Computed values

At the RPBE level, F impurity at the Σ9 (114)[1-10] symmetric tilt grain boundary in face-centered cubic Cu (solute coverage of one atom per 1.08 nm²) (remark: only its sign in r2SCAN was checked against measurements) shows a change in Griffith work of interfacial separation per solute atom (Rice-Wang, negative if embrittling), solute at the energetically preferred site on either fracture surface of -2.11 eV.

At the RPBE level, Mn occupying Si sites at the coincidence-lattice interface of tetragonal MoSi2(110) against N-terminated TiN(111) (solute coverage 1 atom per 0.71 nm², 4:9 coincidence cell, 0.1° rotation, TiN strained 0.9% and 0.6%) (remark: the same calculation in r2SCAN missed its lab check; an idealized interface, with no sites tried inside the TiN; the host has moments that may be an artifact; the fracture surfaces are metastable) shows a ΔW_sep per solute atom (Rice-Wang), solute on the MoSi2 fracture surface, negative for embrittlement of 0.06 eV.

At the RPBE level, Ru at the Mo(110)/Si-terminated 3C-SiC(111) coincidence interface (solute coverage 1 atom per 0.84 nm², 6:5 coincidence cell, 19.5° rotation, SiC strained 2.3% and 0.2%) (remark: the same calculation in r2SCAN missed its lab check; an idealized interface, with no sites tried inside the SiC; includes a transfer of charge that parted faces wouldn't have) shows a ΔW_sep per solute atom (Rice-Wang), solute on the SiC fracture surface, negative for embrittlement of 0.04 eV.

According to r²SCAN, W replacing Si at the (131) twin boundary in C54-phase TiSi2 (area per solute 0.73 nm², axis convention a < b < c) (remark: not checked against measurements) has a Rice-Wang change in work of separation per solute atom, solute left in its as-cleaved position (negative if embrittling) of 0.27 eV, a work of separation with solute minus that without, per area (solute not moved to another surface site after cleavage) of 0.06 J/m^2 and an E(solute at its as-cleaved free-surface site) − E(solute substituted in bulk TiSi2) of -0.65 eV.